Simulation summary

crystal, symmetry, system, method, remark, computed bandgap energy [eV], measured
Pb3Sn2O7, I4/mmm, at 10 GPa, optB88-vdW, -, 2.0, -
Re4As6S3, "R3m, #160", uniaxial strain ∥ [11-20]: -2%, PBEsol, -, 0.0, -
ordered PbS0.5Te0.5, "R-3m, #166", -, TPSS, -, 0.5, -
Ba2SrTi3O9, Cmmm, +1% biaxial strain in the (001) plane, PBE, -, 1.7, -
RbSr3AsSe2, "P4/mmm, #123", -, AM05, -, 0.0, -
Na2ClF, P4/mmm, -, AM05, -, 5.2, -
InAlO3, "Pm-3m, #221", at 6 GPa, PBEsol, -, 0.0, -
K4SnO4, P-1, -, HSE06@PBE, -, 3.9, -
In2AlP3, "I-4m2, #119", -, PBEsol, -, 1.2, -
LiSrGaP2, "I-4m2, #119", uniaxial strain ∥ [110]: +2%, GW (G0W0 from PBE), -, 1.2, -
Ge3BiGaTe6, R3m, +1.2% biaxial strain in the (0001) plane, rev-vdW-DF2, -, 0.0, -
oP10-chromium tetraboride, -, -, r2SCAN+rVV10, -, 0.0, -
cubic gallium monoarsenide, -, -, r²SCAN, -, 1.0, band gap = 1.43 eV (bulk)
CoPdMn, "P-3m1, #164", -, PBEsol, not the ground state, 0.0, -
K2SiO3 (potassium metasilicate), "Cmc2_1, #36", -, TPSS, -, 4.4, -
Cs2PbO3, Cmcm, -, HSE06, -, 2.9, -
Pb2ZrTiO6 (lead zirconate titanate 50/50), "I4mm, #107", -, HSEsol, -, 3.6, -
Se3As2S11, P-1, +1.6% uniaxial strain along [001], HSE06@PBE, -, 1.6, -
La2WMoN6, "Pmm2, #25", "+2.4% strain along [010], no Poisson relaxation", PBE, -, 0.0, -
AlB2P2As, P3m1, -, PBEsol, -, 0.2, -
Ga2NP, "P-6m2, #187", -, PBE, -, 0.0, -
GaScO3, "I4/mcm, #140", -, PBE, -, 0.0, -
AgInCl4, "C2/m, #12", ε_biax = -0.75% in the (100) plane, PBE+D3(BJ), -, 1.8, -
Ga2Te3 (gallium sesquitelluride), -, atomically thin sheet, optB88-vdW, -, 0.0, -